Calculated properties

[DFT (LDA)] InAl3As2Sb2 (R3m, no. 160): ΔH_f = -0.25 eV per atom
[DFT-PBEsol] Ti3W5 (I-4m2, no. 119): density of states within about 0.2 eV of the Fermi energy = 1.064 states/eV per atom, arithmetic mean of the Voigt and Reuss shear moduli = 71.45 GPa, Hill Young's modulus E_H = 194.6 GPa, C11 = 329.2 GPa, C12 = 196.8 GPa, C13 = 180.0 GPa
[r²SCAN+D3(BJ)] TaWMo2S8 (P3m1, no. 156): lattice constant a = 3.208 angstrom, unit-cell edge length c = 24.61 angstrom, crystallographic density D_x = 6.155 g cm⁻³, average distance from each atom to its closest neighbor = 2.417 angstrom, minimum first-shell distance around S = 2.409 angstrom, longest S bond length in the first coordination shell = 2.439 angstrom
[BEEF-vdW] LaAu2Pt3 (Cmmm): mean atomic volume = 20.5 Å³/atom
[DFT (LDA)] AlCo3Ge2 (P6/mmm): mean atomic volume = 13.1 Å³/atom
[mBEEF] B2 NiMn: density of states within about 0.2 eV of the Fermi energy = 0.439 states/eV per atom, average Fermi velocity = 5.166 10⁵ m/s, spin polarization ratio near the Fermi energy = -31.31 %, maximum local spin moment = 3.866 Bohr magnetons
[DFT-r2SCAN] HfSn2 (I4/mmm, no. 139), at the lattice parameters of NbSn2: density of states within about 0.2 eV of the Fermi energy = 0.751 states/eV per atom, average Fermi velocity = 5.704 10⁵ m/s, directionally averaged bare plasma frequency = 6.354 eV, ħω_p,ab = 6.432 eV, c-axis Drude plasma frequency = 6.194 eV, directionally averaged resistivity–mean free path product = 8.930 10⁻¹⁶ Ω m²
[DFT-r2SCAN] MoAu (Pmmn, no. 59), at the lattice parameters of TaAu: density of states within about 0.2 eV of the Fermi energy = 0.763 states/eV per atom, directionally averaged bare plasma frequency = 4.941 eV, directionally averaged resistivity–mean free path product = 10.10 10⁻¹⁶ Ω m²